Simulation summary

Formula	Symmetry	Case	Functional	Remark	Result
Sr4Ru3O12	R-3	(10-14) surface	DFT-r2SCAN	perhaps lowered by a distortion	E$_{surf}$ 0.8 J m⁻²
rhombohedral Be$_{2}$TiO$_{4}$	R-3	-	DFT-r2SCAN	-	density 3.15 g cm⁻³; energy relative to competing phases 84 meV atom⁻¹; energy of cohesion 6.42 eV per atom